Computed values

Ir7O48Sr24Y [P-1]; r²SCAN (remark: the magnetic order is undecided); site magnetic moment (max.) 1.20 Bohr magnetons; saturation magnetic polarisation Js 0.04 T; modulus of the electron spin polarization P(EF) 12 %; energy gain of the FM state over the most stable alternative spin configuration -14 meV per magnetic atom
Ti3P-type SiTa3(110) slab; r2SCAN+rVV10; surface energy γ 2.73 J m-2
Cd2Se3Zn [Imm2]; r2SCANh; ΔHf -0.83 eV atom⁻¹
CuO3Ta [C2/m]; r²SCAN; density 7.07 g/cc; ΔE vs. competing phases 42 meV/atom; E_coh per atom 6.35 eV atom⁻¹
ordered In0.25Ga0.75N [Cm], Ag substitutional on Ga (AgGa); r2SCAN, against HSE06's band edges; donor ionisation energy (EC − ED) 1.58 eV
barium monogermanide [Cmcm]; r²SCAN; density 5.27 g/cc; ΔE vs. competing phases -30 meV/atom; E_coh per atom 3.67 eV atom⁻¹; density of states at the Fermi level 0.22 per eV per atom
rhombohedral holmium oxyfluoride; optB86b-vdW; average volume per atom 12.9 Å^3/atom
ordered CdSnAs0.5P1.5 [C2]; derived from HSE06, and from the study of doping limits (r2SCAN+rVV10, against HSE06's band edges); doping-limit window width 1.27 eV
CaLa2Sb2(110) slab [I4/mmm]; r²SCAN (remark: on (110), next to Ca and La); r2SCAN energy of H2O fragments coadsorbed on neighboring sites -3.32 eV
MnPt7 [Fm-3m]; r²SCAN; ΔHf -0.27 eV atom⁻¹
Al5BO9 [Cmc21]; HSE06; total magnetic moment per atom 0.00 μ_B/atom
BMoTi(010) slab [Cmcm]; RPA, on RPBE's structures; CO adsorption energy (RPA) -2.99 eV
wurtz-stannite Ag2CdGeS4; HSE06; total magnetic moment per atom 0.00 μ_B/atom
CaHfN2(10-14) slab [R-3m], atoms: as cut; band alignment in G0W0 (on r2SCAN's bands); G0W0 ionization potential 4.57 eV; G0W0 electron affinity 2.98 eV
cobalt dioxide [Pnnm]; r2SCAN+U; ΔHf -0.89 eV atom⁻¹
ordered Hg0.5Cd0.5Se0.5S0.5 [R3m], neutral Se vacancy (VSe), selenium-rich environment; r2SCAN+rVV10; E_f 1.40 eV
Rb2O2 [Immm]; HSE06; theoretical lowest direct bandgap 3.47 eV
La16NiSi11(112) slab [P-4], nonmagnetic calculation; r²SCAN; surface energy γ 0.95 J m-2
GeI2Y2 [R-3m]; HSE06+D3; theoretical lowest direct bandgap 0.94 eV; theoretical Eg (with SOC) 0.34 eV; density 5.44 g/cc; ΔE vs. competing phases -49 meV/atom
calcium metaantimonate(102) slab [P42/mnm]; r2SCAN+rVV10; surface energy γ 1.30 J m-2
GaSe2 [P-1]; r2SCAN+rVV10; ΔHf -0.49 eV atom⁻¹
CaGeNi [Pnma]; r²SCAN; B0 82 GPa
lanthanum tantalum oxynitride [Fmmm]; a search for surface states (r2SCAN) (remark: may differ on a face or cut of like energy; the crystal distorts in a learned potential); theoretical Eg(surface, semilocal) 1.00 eV
Cu3IrY4 [Pmm2]; r²SCAN; average energy of a set of vacancies 1.51 eV